Computed values

## FeIr2Zn in P4/mmm, +1% biaxial strain in the (001) plane
PBEsol+DMFT results
theoretical VBM–CBM gap: 0.00 eV

## K3BrI2 in Imm2, orthorhombic
r2SCAN results
remark: doubtful
hole eff. mass (directional harmonic avg.): 5.172 m0